We ran PBEsol+D3(BJ) on the (100) surface of SrGaAlS4 (P4/nbm) (11.0 Å film) and found that its CBM depth below vacuum is 3.64 eV. When a (001)-oriented surface of CoI2O6 (P2_1) (9.3-Å-thick slab) is calculated with LDA+U, the CBM depth below vacuum is 3.78 eV.